Computed values

gallium monophosphide (GaP) (space group No. 216), PKA on the Ga sublattice, struck atom bonded to 4 P, 144 atoms per cell, 0 K, momentum transfer along [-1 -0.72 0.65], 11° off the direction to a bonded atom, P lying 2.3 Å downrange at a lateral offset of 0.5 Å / r2SCAN molecular dynamics (remark: not checked against measurements; from the kinematics of one head-on collision with a free atom) / minimum Xe ion energy to give the threshold recoil (for any lasting damage): 18.1 eV / minimum electron energy to give the threshold recoil (for any lasting damage): 380 keV
tungsten(IV) selenide (WSe₂), PKA on the Se sublattice, 2H stacking, CN = 3 (W), 150-atom cell, 0 K, cell parameters from r2SCAN+rVV10, launched about 3° from a bond line, towards the bonded atom, 3° off the nearest bond, 46° to c, miss distance 0.1 Å from the W atom 2.5 Å in front / r2SCAN molecular dynamics (remark: not checked against measurements; from the kinematics of one head-on collision with a free atom) / minimum Xe ion energy to give the threshold recoil (for any lasting damage): 36.5 eV / minimum electron energy to give the threshold recoil (for any lasting damage): 721 keV
WS2, recoiling W atom, 2H polytype, bonded to 6 S, 150-atom cell at 0 K, at r2SCAN+rVV10's lattice, kicked about 3° off [0001], 48° from pointing at a bonded neighbour, on a line that passes 0.2 Å from the S atom 4.7 Å ahead / r2SCAN molecular dynamics (remark: not checked against measurements; not every stronger kick left damage; from the kinematics of one head-on collision with a free atom) / minimum Xe ion energy to give the threshold recoil (for any lasting damage): 15.4 eV / minimum electron energy to give the threshold recoil (for any lasting damage): 732 keV